* Si(110), with one H on each top Si atom, etch step Cl2(g) → Cl (on a further H) + Cl (on the site's own Si and its neighbour Si), with the surface's Si-Si (the named bond) and Si-H parted, which frees HCl (the first reaction of Cl2 near the Si-Si chain bond of (*Si)(*SiH)SiCl2; once the site has reacted with 1 HCl), 1.25 nm² cell: transition-state theory on RPBE//r2SCAN+rVV10 (remark: r2SCAN+rVV10 missed its lab check on barriers; another bond may react more easily) log₁₀[r(1 Torr, 25 °C)/s⁻¹] for reaction from the gas phase (r per free site) -9.6, log₁₀[r(1 Torr, 250 °C)/s⁻¹] for reaction from the gas phase (r per free site) -4.3, log₁₀[r(1 Torr, 600 °C)/s⁻¹] for reaction from the gas phase (r per free site) -1.4
* α-cristobalite SiO2(101) surface with a coverage of 4.9 F/nm², etch step (*O)2SiF2 + COF2(g) → (*O)SiF3 + *OCOF (COF2 breaking the Si-O back bond; once the site has reacted with 1 HF), periodic slab with a lateral area of 1.63 nm²: transition-state theory on RPBE//r2SCAN+rVV10 (remark: r2SCAN+rVV10 missed its lab check on barriers) log₁₀[r(1 Torr, 25 °C)/s⁻¹] for reaction from the gas phase (r per free site) -41.8, log₁₀[r(1 Torr, 250 °C)/s⁻¹] for reaction from the gas phase (r per free site) -23.8, log₁₀[r(1 Torr, 600 °C)/s⁻¹] for reaction from the gas phase (r per free site) -14.0